Computed values

crystal & space group & system & method & electron work function [eV] \\
\hline
(001)-oriented tetragonal AgCuHgSe4Sn surface & I-4 & terminated by Hg (out of AgHg), with 2 Se beneath & r2SCAN+rVV10 & 3.78 \\
(010)-oriented monoclinic AgLaMg11 surface & C2/m & terminated by 2 Mg, with 2 Mg and LaMgAg beneath & DFT (r2SCAN) & 3.67 \\
Ca3Au3In & Pnma & (100) surface, ending in Ca over Au & DFT (r2SCAN) & 3.10 \\
(116)-oriented tetragonal AlCa2P3Pt7 surface & I-4m2 & PtP-terminated, with 2 Pt beneath & DFT (r2SCAN) & 4.45 \\
LiCo2Ge & Fm-3m & (110) surface, ending in LiCo2Ge over LiCo2Ge & DFT (r2SCAN) & 3.66 \\
(10-14)-oriented rhombohedral Ba6In5N surface & R-3c & Ba-terminated, with Ba and 2 In beneath & DFT (r2SCAN) & 2.72 \\
(111)-oriented cubic Ba2NaO6Os surface & Fm-3m & Na-terminated, with Ba beneath & DFT (r2SCAN) & 1.46 \\
(11-20)-oriented hexagonal B2Rh6Sn5 surface & P-62m & Sn-terminated, with 2 Sn beneath & DFT (r2SCAN) & 4.38 \\
(0001)-oriented rhombohedral Mn4O8Zn surface & R-3m & Zn-terminated, with 4 O beneath & DFT (r2SCAN) & 4.64 \\
(110)-oriented orthorhombic BaNb8O14 surface & Pbam & Nb-terminated, with 2 O beneath & DFT (r2SCAN) & 4.35 \\
(011)-oriented orthorhombic Au3InMg2Y3 surface & Amm2 & In-terminated, with Au beneath & DFT (r2SCAN) & 4.19 \\
(100)-oriented orthorhombic ditantalum carbide surface & Pnma & Ta-terminated, with C beneath & DFT (r2SCAN) & 3.77 \\
TmFe2Si2 & I4/mmm & (103) surface, ending in Fe over Si & DFT (r2SCAN) & 4.02 \\
(10-11)-oriented rhombohedral Al7Au3Ho surface & R-3c & Al-terminated, with AuAl beneath & DFT (r2SCAN) & 4.20 \\
(131)-oriented monoclinic C6Hf5Nb surface & C2/m & C6Hf5Nb-terminated, with C6Hf5Nb beneath & DFT (r2SCAN) & 3.76 \\
Sc5As4Se & Immm & (001) surface, ending in half a plane of ScSe over As & DFT (r2SCAN) & 3.12 \\
(110)-oriented orthorhombic AuIr2Zn3 surface & Cmmm & Zn-terminated, with Ir, Zn and Ir beneath & DFT (r2SCAN) & 4.51 \\
(103)-oriented T′-La2O4Pd surface & - & O-terminated, with La beneath & DFT (r2SCAN) & 3.95 \\
(001)-oriented 6H-perovskite Ba3Ir2LaO9 surface & - & terminated by a half layer of BaO, with O beneath & DFT (r2SCAN) & 3.65 \\
(121)-oriented tetragonal Au4V surface & I4/m & Au4V-terminated, with Au4V beneath & DFT (r2SCAN) & 4.81 \\
(010)-oriented triclinic Ca8In3 surface & P-1 & In-terminated, with 2 Ca beneath & DFT (r2SCAN) & 3.10 \\
(001)-oriented tetragonal CuMg6O8Zn surface & P4/mmm & CuMgO2-terminated, with Mg2O2 beneath & DFT (r2SCAN) & 4.49 \\
(001)-oriented tetragonal AuBa4Ga surface & P4/mmm & Ba-terminated, with Au beneath & r2SCAN+rVV10 & 2.89 \\
Sc2RuAg3 & P4/mmm & (101) surface, ending in ScAg over RuAg & DFT (r2SCAN) & 3.26 \\